{"compound": "CaIn(BO3)2", "space_group": "No. 148", "method": "r2SCAN", "volume [Å3/atom]": 11.6}